Computed values

HISS predicts that AlHf4 (I4/m, tetragonal) has an elastic constant C33 of 155.9 GPa, an elastic constant C44 of 95.97 GPa, a Poisson's ratio (Hill average) of 0.279, a longitudinal speed of sound in a polycrystal of 3.993 km/s, a transverse speed of sound in a polycrystal of 2.210 km/s and an elastic Debye temperature of 264.4 K. DFT-HSE06 gives CuGePS (R3m, rhombohedral) an elastic constant C33 of 172.4 GPa, an elastic constant C44 of 42.41 GPa, a Poisson's ratio (Hill average) of 0.266, a longitudinal speed of sound in a polycrystal of 5.775 km/s, a transverse speed of sound in a polycrystal of 3.259 km/s and an elastic Debye temperature of 405.0 K.